Calculated properties

[r2SCAN+rVV10] MnIrTe4 in P2/m: DOS at the Fermi level = 0.36 per eV per atom